Crystal, System, Functional, Remark, Hf 4f7/2 binding energy shift relative to the substrate peak [eV]
bare monoclinic HfO2(-111), "surface Hf atom (bonded to 6 O, and to O of the adsorbate; 1.4 Å below the adsorbate-free surface's top heavy atom) beside intact adsorbed MoO2Cl2, coverage 0.76 per nm²", HSE06 ΔSCF on r²SCAN+rVV10 geometries, "its lab check passed, but had no case like this; less sure for a transition metal in a compound", -0.04